Computed values

## Mg-Cu-Ag compound Mg6CuAg in I4/mmm, no. 139
GGA-PBEsol results
remark: without LO-TO splitting
maximum zone-center phonon frequency (no LO-TO splitting): 253 1/cm

## cesium yttrium selenide (CsYSe2) in R-3m, no. 166
GGA-PBEsol results
polarization-averaged long-wavelength refractive index: 2.415
ne − no: -0.207

## barium magnesium oxide (Ba3MgO) in Pm-3m, no. 221, under biaxial strain of +1% in the (001) plane
GGA-PBEsol results
N(E) within ~0.2 eV of EF: 1.002 states/eV per atom
E_strained − E_unstrained: 0.490 meV/atom
mean in-plane stress σ∥ (positive = tensile): 0.258 GPa

## RbAg2AuS2 in C2/m, +1.6% biaxial strain in the (010) plane, other dimensions held
DD-RSH-CAM+SOC results
calculated direct band gap: 3.740 eV